Calculated properties

chalcopyrite MgGeAs2 / HSE06@PBE / computed smallest direct gap: 1.390 eV
B2 RuSc, +1% biaxial strain in the (001) plane, other dimensions held / LDA / basal-plane resistivity scaling figure of merit (ρ_0λ): 6.277 10⁻¹⁶ Ω m² / ρλ along the c-axis: 6.161 10⁻¹⁶ Ω m² / energy relative to the unstrained structure: 3.485 meV/atom / ⟨σ_∥⟩ (tension positive): 3.733 GPa